DFT results

tetragonal Cd2SiS4 (I-4, tetragonal), temperature: 600, bands: hse06, carriers: holes, doping: 19; phonons at Γ and the response to a field (r2SCAN+rVV10); total (electronic + ionic) dielectric constant passed to AMSET: 8.8; ħω_po: 31 meV
monoclinic Ti2V2C3 (C2/m, monoclinic); phonons alone in r2SCAN, at 300 K; electronic mean free path ℓ at T = 300 K calculated with r²SCAN: 9.0 nm
α-copper(II) orthovanadate (P-1, triclinic); r2SCAN+U; phonon mean free path at 50% cumulative lattice thermal conductivity at 300 K (BTE, r2SCAN+U): 7.7 nm; r2SCAN+U BTE 4ph share of heat-carrying phonon scattering at T = 300 K: 22.3 %; ratio of polycrystalline (50 nm grains) to single-crystal lattice thermal conductivity at 300 K in r2SCAN+U: 76.6 %
monoclinic Ti3NbC (C2/m, monoclinic); r2SCAN, harmonic; r²SCAN maximum phonon frequency ω_max: 641 cm-1; lowest r2SCAN vibrational frequency among modes that double the unit cell (negative for an imaginary mode): 72 cm-1; r2SCAN ratio of the top to the bottom of the first phonon gap (1 if gapless): 1.03; harmonic vibrational heat capacity per unit volume at 298 K calculated with r2SCAN: 2.352 MJ/(m³·K)
rhombohedral Ga3O3(AsO4) (R3m, rhombohedral), temperature: 300; Boltzmann equation in PET-MAD, on a structure that the potential relaxed and DFT didn't; MLIP-BTE fraction of phonon thermal conductivity arising from intermode tunneling at 300 K: 10.08 %; four-phonon scattering fraction for heat-carrying phonons at 300 K (BTE, MLIP): 19.7 %; phonon mean free path at which the normalized cumulative κL reaches 0.5 (BTE with an MLFF, T = 300 K): 24.3 nm; κL along a at 300 K (MLIP, BTE): 4.16 W m⁻¹ K⁻¹; κph,b (300 K, MLIP + BTE): 4.16 W m⁻¹ K⁻¹; c-axis κ_lat at 300 K from Boltzmann transport with a machine-learned force field: 4.59 W m⁻¹ K⁻¹
monoclinic AgCdAlTe3 (Cm, monoclinic); r2SCAN, of the electrons alone, at long wavelengths; Δn: 0.030; optical index n: 2.776
hexagonal Y5Ge3 (P63/mcm, hexagonal); DFT-r2SCAN; V/N: 25.2 Å³ per atom
tetragonal calcium tungstate, temperature: 300, mass of: Ca, mass: 87.6; Boltzmann equation in r2SCAN, with Ca's mass set to 87.6; coherence fraction κC/(κP + κC) at 300 K from r2SCAN BTE calculations with one element's mass modified: 11.42 %; Γ_4ph/Γ_total of heat-carrying phonons at 300 K (r2SCAN, BTE, mass of one element changed): 4.7 %; phonon mean free path at 50% cumulative lattice thermal conductivity at 300 K (BTE, r2SCAN, one element's mass changed): 8.5 nm; lattice thermal conductivity along the a axis at 300 K from the Boltzmann transport equation in r2SCAN with the atomic mass of one element changed: 2.86 W m⁻¹ K⁻¹; b-direction κph at 300 K from the Peierls–Boltzmann equation at the r²SCAN level, with one element assigned a different atomic mass: 2.86 W m⁻¹ K⁻¹; lattice thermal conductivity along the c axis at 300 K (BTE, r2SCAN, one element's mass modified): 2.72 W m⁻¹ K⁻¹
Li3AuTl2 (P4/mmm); DFT-r2SCAN; V/N: 18.5 Å³ per atom
ZrSiTe (P4/nmm); DFT (LDA); modulus of rigidity: 58 GPa; Young's modulus: 140 GPa
rhombohedral Mg2Zn17 (R-3m, rhombohedral); DFT-r2SCAN; formation energy per atom: -0.02 eV atom⁻¹
tetragonal MgNiIn4 (P4/mmm, tetragonal); r2SCAN+rVV10; CIELAB a* − b*: 1.1
tetragonal zinc cyanamide (I-42d, tetragonal); an optimally tuned hybrid (PBE-based, with a spin-orbit correction); computed lowest direct band gap minus fundamental band gap from the optimally tuned hybrid: 0.42 eV
CaFeTeO6 (C2); DFT-r2SCAN; highest magnetic moment on any atom: 3.12 μ_B; magnetisation μ0M: 0.00 T; energy change from FM to the most stable non-FM ordering: -7 meV per magnetic atom
orthorhombic Li2CdSnS4 (Pmn21, orthorhombic); DFT-HSE06; computed minimum direct band gap: 3.09 eV; vs observed: band gap = 3.26 eV (orthorhombic)
CdSn2As2 (R-3m), (01-12) surface; r2SCAN+rVV10; surface formation energy: 0.62 J m⁻²
orthorhombic Fe2Pt3Al (010) (Cmmm, orthorhombic); DFT-r2SCAN; surface formation energy: 1.98 J m⁻²
alpha-molybdenum monoboride; DFT-r2SCAN; r2SCAN London penetration depth λL in the clean limit, including any SOC correction: 42 nm; coherence length ξ of the defect-free superconductor from r2SCAN, with any correction for spin-orbit interaction: 951 nm; electron–phonon coupling constant times mean square phonon energy (r2SCAN, including any spin–orbit correction): 666 meV²; ω_log (r2SCAN, with any SOC correction): 32.0 meV
AlB2-type CaGa2; DFT-r2SCAN; modulus of rigidity: 34 GPa; Young's modulus: 84 GPa
ZnInAlSe4 (I-4); r2SCAN+rVV10; modulus of rigidity: 23 GPa; Young's modulus: 58 GPa
orthorhombic Cu3NbTe2Se2 (Cmm2, orthorhombic); AMSET without the carriers' screening of phonons (r2SCAN's bands fitted to HSE06's, with spin-orbit coupling); AMSET-calculated hole mobility μh at 900 K: 113 cm²/(V s); AMSET power factor S²σ at optimal hole doping at 900 K: 25.4 μW/(cm K²); S (AMSET, p = 10¹⁹ cm⁻³, T = 900 K): 392 uV/K; dimensionless figure of merit at 900 K, optimized over hole concentration, for an assumed phonon thermal conductivity: 1.37; AMSET-calculated p-type mobility at 900 K along the axis with the second-highest mobility: 102 cm²/(V s); 1/τ_POP (holes, pure crystal, 900 K): 20.5 per ps
monoclinic Cu2CdSnSeS3 (Cm, monoclinic), temperature: 300; Boltzmann equation in PET-MAD, on a structure that the potential relaxed and DFT didn't; Tr(κL)/3 at 300 K (BTE, ML interatomic potential): 4.22 W m⁻¹ K⁻¹; maximum directional lattice thermal conductivity κ_lat at T = 300 K (BTE with MLIP force constants): 4.67 W m⁻¹ K⁻¹; lowest directional lattice thermal conductivity at 300 K from the Boltzmann transport equation with a machine-learning interatomic potential: 3.99 W m⁻¹ K⁻¹; ratio of largest to smallest principal lattice thermal conductivity at 300 K from the phonon Boltzmann equation with a machine-learnt potential: 1.17; directionally averaged lattice thermal conductivity κL of the isotopically pure crystal at 300 K from the phonon BTE with an ML potential: 4.25 W m⁻¹ K⁻¹; mean relative phonon linewidth at 300 K (BTE, machine-learning potential): 3.30 %
pseudowollastonite-type barium germanate (C2/c, monoclinic); r2SCANh; magnetic moment per atom: 0.00 Bohr magnetons per atom
rhombohedral Mn2InMo3Se8 (R-3m, rhombohedral); DFT-r2SCAN; V/N: 23.6 Å³ per atom